At the r2SCAN level, Zn$_3$In$_2$O$_6$ (R3m, No. 160) (remark: without LO-TO splitting) shows a top optical phonon of 714 cm⁻¹.
At the HSE06+D3 level, orthorhombic ScAlSe3 (Ama2) shows a net moment of 0.00 μB per atom.
At the r2SCAN level, La$_2$C$_2$I (C2/c, No. 15) shows a volume of 24.2 Å³ per atom.
According to r2SCAN+rVV10, Li6HgBi (P-6m2) has a largest atomic moment of 0.06 μB, a magnetisation of 0.06 T and a size of the spin polarisation at Fermi level of 10 %.
According to PBEsol, MgRhCd (I4mm, No. 107) has a resistivity at 300 K of 8.6 μΩ cm.
According to HSE06, TlGeI$_2$Cl (Cm, No. 8) has a computed band gap of 1.04 eV.
According to anisotropic Eliashberg theory in PBEsol, LiMoSiAs (P4/nmm) has a superconducting temperature by anisotropic Eliashberg theory of 0.0 K.
At the r2SCAN, of the electrons alone level, BaAg$_2$S$_2$ (P$\bar{3}$m1, No. 164) shows a refractive index of 2.534 and a birefringence of 0.025.
At the r2SCAN level, MgTi$_2$NH (P3m1, No. 156) shows a volume of 12.9 Å³ per atom.
According to r2SCAN, Ba4Bi5Te3 (P4/mmm) has a root-mean-square Fermi velocity of 6.04 10⁵ m/s and a ratio of the middle to the lowest plasma frequency of 4.3.
According to r2SCAN, TlPbF$_3$ (R3c, No. 161) has a volume of 19.8 Å³ per atom.
According to r2SCAN with independent particles and HSE06's gap, Rb$_6$(TeO$_3$)TeF$_2$ (Cm, No. 8) has an electronic permittivity by independent particles of 3.16, a Abbe number of 14.1, a spread of the onset of absorption between polarisations of 0.18 eV, a limiting solar efficiency of a film 500 nm thick of 1.9 % and an absorption coefficient at 589 nm of 0.00 per μm.
At the r2SCAN+rVV10 level, Cs$_2$BaCl$_4$ (I$\bar{4}$2d, No. 122) shows a density of 3.86 g/cm³ and a cohesive energy of 3.90 eV/atom. Experiment gives Cs2BaCl4 (I-43d) a density of 3.75 g/cm³ (Eu-doped).
According to r2SCAN, Ba$_2$YTiO$_5$(OH) (Cm, No. 8) has a density of 5.60 g/cm³, an energy above competing phases of 46 meV/atom and a cohesive energy of 6.03 eV/atom.
At the r2SCAN, for the best-conducting or the mean polarisation level, PdCu4Al2 (R-3m) (remark: above a zero of ε1 at 2.62 eV that is too damped to count) shows an energy of the lowest plasmon for the best-conducting or the mean polarisation of 15.92 eV.
According to r2SCAN, Ba$_2$MgGe$_2$ (P4/mbm, No. 127) has a largest atomic moment of 0.06 μB, a magnetisation of 0.03 T, a size of the spin polarisation at Fermi level of 57 % and a lead of parallel spins over the best other order of 26 meV per magnetic atom.